formula & system & method & remark & ΔE$_{rxn}$ of the conversion [eV] \\
\hline
clean CoO(100) slab & reaction Co* + ZrCl4(g) → [1 Zr in Co's place, with 2 Cl adsorbed]* + CoCl2(g) at a top Co atom (originally bonded to 5 O), surface unit cell of 1.42 nm² & HSE06-D3(BJ)//r²SCAN+rVV10 & not checked against measurements & -1.97 \\
pristine anatase TiO$_{2}$(101) & reaction Ti* + 2 In(CH3)3(g) → [2 In in Ti's place, with 2 CH3 adsorbed]* + Ti(CH3)4(g) at a top Ti atom (originally bonded to 5 O), surface unit cell of 1.55 nm² & r²SCAN+rVV10 & not checked against measurements; a state may be metastable & 1.72 \\